Crystal	Symmetry	Theory	Result
Nb3CuRh2	C2/m, monoclinic	PET-OMat-S (machine-learned potential)	transverse speed of sound in a polycrystal 2.444 km/s; elastic Debye temperature 327.3 K
ordered Cd0.4Zn0.6S0.4Se0.6	R3m, rhombohedral	HSE06 hybrid DFT	energy of formation -0.8 eV/atom
NaRbBi2S4	C2	DFT (PBEsol)	mean electron mass 0.47 m_e
Ta2GaC	R-3m, rhombohedral	PET-MAD-S 1.6 (machine-learned potential)	elastic constant C44 52.18 GPa; Poisson's ratio (Hill average) 0.331; longitudinal speed of sound in a polycrystal 4.440 km/s; transverse speed of sound in a polycrystal 2.232 km/s; elastic Debye temperature 307.9 K